CrNi$_{4}$Pd (space group F$\bar{4}$3m) by r2SCAN (remark: not the ground state) → average volume per atom 12 A^3/atom
Al$_{3}$O$_{8}$ScZn$_{2}$ (space group R$\bar{3}$m) by PBEsol+U → average volume per atom 10 A^3/atom